At the harmonic transition-state theory on RPBE//rev-vdW-DF2 level, the loss of one H atom from adsorbed (CH₃)₂NNH₂ to the Ru(0001) surface, leaving CH₃N(CH₂)NH₂* and H*, at a C₂H₅ precoverage of 4.9 per nm² (lateral cell area: 1.02 nm²) (remark: the layer has a lower arrangement that the search missed; the search may have missed a lower arrangement of the layer; any barrier to entering the layer is left out; may be too fast, as any rise to the separated fragments isn't counted) shows a log10 of the reactive uptake coefficient at 300 °C, excluding site blocking by the layer of -18.5.
According to harmonic transition-state theory on RPBE//rev-vdW-DF2, N₂H₄* → 2 NH₂* on N(CH₃)₂-precovered Mo(110) (2.7 N(CH₃)₂/nm²) (lateral cell area: 1.12 nm²) (remark: any barrier to entering the layer is left out) has a log10 of the reactive uptake coefficient at 300 °C, excluding site blocking by the layer of -1.2.